When Ba3SrNb2O9 (#164) (+1.2% (0001) biaxial strain) is calculated with MS-PBEl, the calculated smallest direct gap is 3.247 eV.

When Ba3SrCd2S6 (Cm) is calculated with HISS, the calculated smallest direct gap is 3.611 eV.

We ran HISS on BrF5 (Cmc21) (at 4.5 GPa) and found that its calculated smallest direct gap is 5.804 eV.

We ran HSE on ordered BeZn0.5Hg0.5S2 (#111) (-1% (001) biaxial strain) and found that its calculated smallest direct gap is 2.948 eV, its energy relative to the unstrained cell is 1.263 meV/atom and its mean in-plane stress, positive in tension is -1.121 GPa.

When MgAu2F8 (#12) (-4.5% (001) biaxial strain) is calculated with PBE0, the calculated smallest direct gap is 4.729 eV.

We ran AM05 on PtNi3O6 (#146) (+1% (0001) biaxial strain) (remark: doubtful: the gap is so narrow that the bands may be crossed or inverted) and found that its calculated smallest direct gap is 0.307 eV.

When Ca6ZrO8 (Fm-3m) is calculated with RS-DDH, the calculated smallest direct gap is 6.866 eV.

When ordered In0.2Al0.8As0.8P0.2 (#160) is calculated with HSEsol, the calculated smallest direct gap is 1.824 eV.